Computed values

Calculations on a defect pair of a F interstitial defect and a H interstitial defect in GaN (charge +1, spin 1/2, about C1 symmetry, nucleus: Ga with 4 N at 1.90 to 1.94 Å, 1.9 Å from the atom with the most spin) with PBEsol on HSE06 geometries (remark: a lower, rearranged state exists; the isotropic part lacks core polarization) yield an isotropic hyperfine parameter a(⁶⁹Ga) of -69.0 MHz and an axial hyperfine coupling constant b of ⁶⁹Ga (with A∥ = a + 2b) of 3.65 MHz.